| Crystal | Space group | System | Theory | Remark | Result |
|---|---|---|---|---|---|
| NiFeB | Fmmm | uniaxial strain ε = +3% along [001] | SCAN | - | calculated band gap 0.00 eV |
| Nb3Ta4C7 | R-3m | +1.5% equibiaxial strain in (0001) | DFT (PBEsol) | - | density of states within about 0.4 eV of the Fermi level 0.338 states/eV per atom; energy relative to the unstrained cell 9.052 meV/atom; mean in-plane stress, positive in tension 8.961 GPa |
| Al3InO6 | R3 | - | GW (G₀W₀@PBE) | - | calculated band gap 5.88 eV |
| IrCoSi2 | P21 | - | DFT (PBEsol) | - | lattice constant a 4.562 Å; lattice constant b 4.594 Å; lattice constant c 4.579 Å; density 10.63 g/cm³; mean distance to the nearest neighbour 2.356 Å; β of the conventional cell 90.06 ° |
| IrTi3Si4 | Pm | uniaxial strain ε = -1% along [001] | DFT (PBEsol) | - | longest distance from Si to its first shell of neighbours 2.712 Å; mean transverse strain 0.331 % |
| TlKCl2 | P-3m1 | - | DFT (PBE) | without LO-TO splitting | highest zone-center phonon frequency 160 cm⁻¹ |
| Al2GaInN4 | Pm | +2% equibiaxial strain in (001) | GLLB-SC | - | hole mass (harmonic mean over directions) 0.709 m_e |
| PbSn3Si | R3m | - | PET-MAD-S 1.6 (machine-learned potential) | without LO-TO splitting | highest zone-center phonon frequency 314 cm⁻¹ |